Calculated properties

Formula  Symmetry  System  Theory  Remark  Result
single sodium atom on the (100) face of tungsten  -  -  r2SCAN+rVV10  the slab's magnetism may be an artefact  distance to the nearest W atom (at the easiest hop's saddle) 3.21 Å; height above the clean surface's outermost atom (at the easiest hop's saddle) 2.66 Å; Bader charge (at the easiest hop's saddle) 0.79 e; magnitude of its Hirshfeld spin moment (at the easiest hop's saddle) 0.01 μB
amorphous BN (sp²-bonded) containing one interstitial Mo atom  -  q = +1, ensemble mean over amorphous models, lowest-energy site in each  r²SCAN  this method missed its lab check; the glass is a bond-switching model  distance from Mo to its nearest atom 2.09 Å
amorphous SiOCN (hydrogen content 11 at.%, cell composition Si₄₀O₄₀N₁₈C₁₀H₁₄)  -  reaction Si-C + HBr → Si-Br + H-C of one molecule with one Si-C bond, for one 1.98 Å Si–C bond giving a low transition state and a low product, where the attacked Si has 2 O, 1 N and 1 C nearest neighbours and the leaving C has 2 H and 2 Si at 97°, 109° and 140° to the bond  r2SCAN+rVV10  not checked against measurements; the glass is a bond-switching model  energy of the molecule beside the bond before it reacts (relative to the free gas and the empty glass) -0.60 eV
zinc-blende CdTe  -  phosphorus-on-tellurium substitution next to an indium-on-cadmium substitution, q = 0, C3v  r²SCAN  -  bond length P-In (at the defect, 64-site cell, one k-point) 2.521 Å; net spin moment 0 μB
V_O–H complex near the a-HfO₂/a-Al₂O₃ interface  -  at a depth of 0.1 Å in amorphous Al₂O₃ from interface 1  HSE  one site in one model; a metastable level; the glass itself may hold the carrier; this method missed its lab check  transition level above valence band of amorphous HfO2 (+1/0) 4.77 eV
N replacing O near the interface of SiO₂ on the polar GaN surfaces  -  GaN(0001̄) N-face/amorphous SiO₂, interface 2, 2.0 Å into the SiO₂, site with 1 Ga + 1 Si nearest neighbours  HSE  one site in one model; this method missed its lab check  vertical level above valence band of GaN (charge +2 to +1) 2.01 eV; relaxation energy after the vertical transition (charge +2 to +1) 1.29 eV; vertical level above valence band of GaN (charge +1 to +2) -0.17 eV; relaxation energy after the vertical transition (charge +1 to +2) 0.90 eV; mass-weighted displacement ΔQ between the charge states (+2/+1) 2.6 amu^½ Å
fluorinated β-Ga2O3(010), with 11.6 F per nm²  -  top Ga atom (originally bonded to 3 F and 2 O) carrying 1 NH2 (the surface has 1 F fewer), 1.37 nm² cell  r2SCAN+rVV10  the surface is metastable, as it has a lower form  Bader charge of the Ga atom 2.01 e; total Bader charge of the ligands -0.42 e; outward displacement of the Ga atom 0.02 Å; length of the Ga atom's shortest bond to the surface 1.85 Å; number of the Ga atom's remaining bonds to the surface 4
a-In–Ga–Zn–O with cation ratio In:Ga:Zn = 2:1:1  -  O atom (bonded to 1 In, 1 Ga and 1 Zn at 1.83 to 2.10 Å), no defects, quench #8  r²SCAN  such values missed their lab check; a learned potential made the glass  quadrupole coupling C_Q of ¹⁷O 5.41 MHz; field-gradient asymmetry η 0.18
protonolysis reaction MoH₃Cl(g) + H₂(g) → MoH₄(g) + HCl(g)  -  -  PW6B95-D3(BJ)//ωB97X-D3(BJ)  the same calculation in ωB97M-V missed its lab check on activation energies; the saddle lies below the separated products  activation enthalpy at 298 K (from separated reactants, triplet path) 140.9 kJ/mol
initially bare Ru(10-10), after adsorbing 13.1 N per nm²  -  0.92 nm² cell  r2SCAN+rVV10  a rebuilt layer, which a real surface needn't reach; r2SCAN+rVV10's magnetism here may be an artefact  mean Bader charge before the modification (lifted surface Ru bonded to 3 N of the added atoms) -0.04 e; mean Bader charge after the modification (lifted surface Ru bonded to 3 N of the added atoms) 0.95 e; mean length of the intact back bonds to Ru before the modification (lifted surface Ru bonded to 3 N of the added atoms) 2.608 Å; mean length of the intact back bonds to Ru after the modification (lifted surface Ru bonded to 3 N of the added atoms) 2.698 Å
Si0.5Ge0.5(100)-(2×1), with one H on each dimer atom, then modified (added O: 6.5 per nm²)  -  recoil ejection of SiO from the surface, kick along the outward normal to the group SiO as a whole with ligands that it shared with its neighbours, which has 1 Si-Ge, 2 Si-O and 1 O-Si bonds to the surface and whose Si lies 2.45 Å below the highest atom, 1.22 nm² cell at 0 K, one trajectory after a recoil of 17.73 eV  r2SCAN molecular dynamics  -  force pulling the SiO back (at 80.94 fs) 0.76 eV/Å; force pulling the SiO back (at 103.4 fs) 0.02 eV/Å; force pulling the SiO back (at 125.9 fs) -0.13 eV/Å
gaseous TeO3  -  name: tellurium trioxide  binary-encounter-Bethe (BEB) theory on G0W0 levels//ωB97X-D3(BJ)  not checked against measurements  total electron-impact ionization cross section at 15 eV 0.564 Å²; total electron-impact ionization cross section at 20 eV 2.31 Å²; total electron-impact ionization cross section at 30 eV 4.92 Å²; total electron-impact ionization cross section at 50 eV 7.44 Å²; total electron-impact ionization cross section at 70 eV 8.24 Å²; total electron-impact ionization cross section at 100 eV 8.36 Å²
AlN:Mg,Si (8.33 and 8.33 cat%, respectively), layered hexagonal structure with the layers fixed flat  -  on a wurtzite-phase (0001) template at +1% epitaxial strain, single quasirandom Al₄₀Mg₄Si₄N₄₈ supercell  DFT-LDA  not checked against measurements  lattice constant a 3.125 Å; lattice constant c 4.303 Å
aqueous equilibrium [Ni(C10H12N2O8)(H2O)]²⁻ ⇌ [Ni(C10H12N2O8)(OH)]³⁻ + H⁺  -  ligand, in any protonation state: ethylenediaminetetraacetate  r2SCAN-D4/SMD//B3LYP-D4 with 12 explicit outer waters  the same calculation in ωB97M-V/SMD missed its lab check; the method's mean absolute error on like measurements is 2.6 log units; a species may have a lower form  pKa at 25 °C 12.7
ZnS (zinc sulfide)  F4̄3m  Cd_Zn at the (111) intrinsic stacking fault, q = 0  r²SCAN  not checked against measurements  segregation energy (on the site nearest the fault plane, negative if bound) -0.022 eV; change in the fault energy per 1% of sites (estimated for a dilute random solution) -0.3 mJ/m²
oxygen vacancy near the interface of (0001)-oriented GaN with Al₂SiO₅  -  0.8 Å into the amorphous Al2SiO5 from interface 1, the Ga face, (0001), of GaN against Al2SiO5, total charge +2, reaction: H in the O vacancy + H on a nearby anion → the vacancy + H2  r²SCAN  one path at one site in one model; not checked against measurements  reverse barrier 0.36 eV